{"formula": "Cl4FK2V", "sg": "No. 123", "xc": "SevenNet-0 (machine-learned potential)", "bulk modulus [GPa]": 17}